monoclinic Br5KPu [#15] by r²SCAN+rVV10 → theoretical least direct gap 0.87 eV, theoretical band gap with spin-orbit coupling 0.78 eV
tetragonal Br4OW [#87] by HSE → theoretical least direct gap 1.72 eV, theoretical band gap with spin-orbit coupling 1.42 eV, theoretical least direct gap with spin-orbit coupling 1.42 eV
monoclinic Cr3Cu2NbS8 [#5] by HSE → theoretical least direct gap 0.29 eV
MgCdGe2O6 [C2/c] by HSE → theoretical least direct gap 3.92 eV, theoretical band gap with spin-orbit coupling 3.73 eV
monoclinic BrCl2Mn [#12] by r²SCAN+U+rVV10 → theoretical least direct gap 1.02 eV
monoclinic Gd2O7V2 [#5] by HSE → theoretical least direct gap 2.57 eV
triclinic Cl6I5Sb [#2] by HSE → theoretical least direct gap 1.96 eV, theoretical band gap with spin-orbit coupling 1.75 eV, theoretical least direct gap with spin-orbit coupling 1.76 eV
rhombohedral EuO6Sr2Ta [#148] by HSE → theoretical least direct gap 3.85 eV
monoclinic BaRb2Se4Zn2 [#12] by HSE → theoretical least direct gap 2.57 eV, theoretical band gap with spin-orbit coupling 2.44 eV
InGaSeS [P-3m1] by HSE → theoretical least direct gap 1.70 eV, theoretical band gap with spin-orbit coupling 1.70 eV
orthorhombic O8P2Rb2V [#19] by HSE → theoretical least direct gap 4.40 eV
cubic Ba6O8Zr [#225] by GW (G0W0 from r²SCAN) → theoretical least direct gap 4.41 eV, quasiparticle weight at valence top 0.76, quasiparticle weight at conduction bottom 0.84, theoretical band gap with spin-orbit coupling 4.34 eV, theoretical least direct gap with spin-orbit coupling 4.34 eV